Calculations on a (010)-oriented surface of LaY$_2$RhPd$_2$Sn$_3$ in No. 38 (6.5 Å film) with HSE03 (remark: doubtful: it includes the strain energy of another functional's geometry) yield a surface energy γ of 1.27 J/m^2.
Calculations on a neutral O interstitial in MgMnAu14 in P4/mmm (32-atom cell) with r2SCAN yield a density of electronic states g(E) within roughly 0.4 eV on either side of the Fermi level of 0.285 states/eV per atom and a DOS spin polarization near E$_F$ of -7.03 %.
Calculations on a neutral missing vanadium atom ($\mathrm{Va_{V}}$) in Nb$_3$VRu$_4$ in No. 123 (32-atom cell) with PBEsol yield a density of electronic states g(E) within roughly 0.4 eV on either side of the Fermi level of 0.951 states/eV per atom.
With HSE06, we obtain for Ca4PtAu in C2/c a density of electronic states g(E) within roughly 0.4 eV on either side of the Fermi level of 0.472 states/eV per atom.
Calculations on the (110) surface of Rb2PdCl3I in Amm2 (4.1 Å film) with HSE06 yield a calculated band gap of 3.22 eV.
With PBEsol, we obtain for FePd5Sb in P4/mmm a density of electronic states g(E) within roughly 0.4 eV on either side of the Fermi level of 0.534 states/eV per atom and a highest spin magnetic moment among all atomic sites of 3.425 μ_B.
With r2SCAN+SOC, we obtain for Zr$_2$PtPdGa$_2$ in No. 187 (remark: doubtful: it includes the strain energy of another functional's geometry) a formation energy per atom of -0.88 eV/atom.
With PBEsol, we obtain for a (100)-oriented surface of TiCo in No. 62 (7.8 Å film) a surface energy γ of 2.54 J/m^2.
Calculations on Al$_8$C$_2$S$_5$O$_3$ in No. 1 with MACE-MPA-0 (machine-learned potential) yield a VRH shear modulus G of 39.78 GPa, an E$_{VRH}$ of 102.7 GPa, a max. Γ phonon freq. (computed cell) of 737.9 cm^-1, a Hill-averaged Poisson ratio of 0.290, a longitudinal wave speed c$_L$ in a polycrystal of 7.299 km s⁻¹ and a polycrystalline shear wave velocity of 3.969 km s⁻¹.
Calculations on a Ru dopant on a Ta site ($\mathrm{Ru_{Ta}}$) (6-fold site) in Ta$_4$AlC$_3$ MAX phase (12.5% Ru) with WC yield a density of electronic states g(E) within roughly 0.4 eV on either side of the Fermi level of 0.358 states/eV per atom.
With DD-RSH-CAM, we obtain for Ca$_2$CrTaO$_6$ in No. 12 (remark: not the ground state) a calculated widest gap in the density of states around E$_F$ of 5.698 eV, a calculated HOMO-LUMO gap of 5.698 eV and a highest spin magnetic moment among all atomic sites of 2.636 μ_B.
Calculations on a Pb dopant on a Ge site ($\mathrm{Pb_{Ge}}$) in FeAl$_6$Ge$_2$ in No. 157 (1 in 12) with HSE06 yield a ΔE$_{sub}$ of 1.00 eV.
Calculations on a S dopant on an O site ($\mathrm{S_{O}}$) in cubic inverse perovskite Ca$_3$GeO (1 in 8) with PBEsol yield a ΔE$_{sub}$ of 3.75 eV.
With r2SCAN, we obtain for Mg substituting for Pd (next to 5 Pd and 5 Ti) in Ti3Pd5 in P4/mmm (1 in 20) a lattice parameter a of 3.280 Å, a c of 11.49 Å, a mean dopant-site bond length (CN = 10) of 2.771 Å and a volumetric strain based on volume per atom of 0.632 %.
Calculations on a neutral missing Ti atom ($\mathrm{v_{Ti}}$) (3-fold site) in Ti$_2$MoC$_2$Si in No. 187 (48-atom cell, from the pure elements) with HSE06 (remark: doubtful: it includes the strain energy of another functional's geometry) yield an E$_{form}$ of 5.36 eV.
Calculations on the (100) surface of WCrB in Immm (9.1 Å film) with optB86b-vdW yield a WF of 4.72 eV.
With r2SCAN, we obtain for a (100)-oriented surface of MgHfZn in No. 129 (8.0 Å film) a WF of 3.50 eV.
With PBEsol, we obtain for a neutral Co vacancy (8-fold site) in Fe3Co2Ga3 in R3m (48-atom cell, from the pure elements) an E$_{form}$ of 1.02 eV.
With optB86b-vdW, we obtain for an Al dopant on a Mo site ($\mathrm{Al_{Mo}}$) in a sheet of molybdenum(IV) telluride (25% Al) (remark: doubtful) a WF of 4.84 eV.
With PBEsol, we obtain for a (010)-oriented surface of CuVO$_3$ in No. 8 (7.8 Å film) a net magnetic moment μ of 0.00 Bohr magnetons per atom.
With HSE06, we obtain for the (101) surface of Ta5Cu4Ge4 in I4/m (6.9 Å film) a WF of 4.28 eV.
With HSE06, we obtain for the (10-10) surface of Cu11Al in P-62m (11.4 Å film) (remark: doubtful: it includes the strain energy of another functional's geometry) a surface energy γ of 1.57 J/m^2.
Calculations on Ta$_3$NbSi$_3$ in No. 63 with r2SCAN yield a formation energy per atom of -0.33 eV/atom.
Calculations on a Pt dopant on an Ir site ($\mathrm{Pt_{Ir}}$) in CaZrIr$_4$Si$_4$ in No. 123 (1 in 12) with r2SCAN yield a density of electronic states g(E) within roughly 0.4 eV on either side of the Fermi level of 0.284 states/eV per atom.